First-principles data

1. orthorhombic BaCuF4 (Cmc2_1, orthorhombic): DFT-r2SCAN gap slope with pressure -13.3 meV/GPa, calculated gap slope with log volume 0.81 eV, calculated least direct gap slope with log volume 0.66 eV, log moment slope with log volume 0.16, hydrostatic bulk modulus 60.9 GPa
2. triclinic AgTiPS5 (P-1, triclinic): r²SCAN+rVV10 gap slope with pressure -46.3 meV/GPa, calculated gap slope with log volume 0.87 eV, calculated least direct gap slope with log volume 0.72 eV, hydrostatic bulk modulus 18.9 GPa
3. YSc3S6 (P21/m): DFT-r2SCAN gap slope with pressure -26.6 meV/GPa, calculated gap slope with log volume 2.16 eV, calculated least direct gap slope with log volume 2.16 eV, hydrostatic bulk modulus 81.1 GPa
4. K2PbP4O12 (I-4): DFT-r2SCAN gap slope with pressure 7.2 meV/GPa, calculated gap slope with log volume -0.21 eV, calculated least direct gap slope with log volume -0.86 eV, hydrostatic bulk modulus 28.7 GPa